Q: What does HSE06-D3(BJ)//r2SCAN+rVV10 give for the reaction ZnEt2 → ZnEt* + Et* (dissociative adsorption) on bare β-Si3N4(0001) (1.50 nm² cell)?
A: The calculated thin-slab Eg including surface states prior to reaction is 3.77 eV, the slab HOMO energy vs. vacuum before reaction is -6.76 eV, the slab ε_LUMO referenced to the vacuum level (before reaction) is -2.99 eV and the calculated energy gap of the thin slab including surface states with the products bound to the surface is 3.48 eV.